r2SCAN run on BaNi2SnSb (barium nickel tin antimonide) (P4/nmm, no. 129) finished: EFG V_zz (Sb) = 5.01 ×10²¹ V/m², Sb-site field-gradient asymmetry parameter = 0.00, unsigned quadrupole coupling constant (QCC) of Sb = 65.8 MHz, highest NQR transition frequency for Sb = 19.7 MHz